Computed values

Compound & Space group & Functional & Result \\
\hline
LiScF4 & C2/m & PBE & maximum phonon frequency at Γ (simulation cell) 530.3 1/cm \\
HgZn2S2Se & P3m1 & PBE & elastic stiffness c33 118.0 GPa; elastic stiffness c44 18.45 GPa; Poisson's ratio (Voigt–Reuss–Hill average) 0.328 \\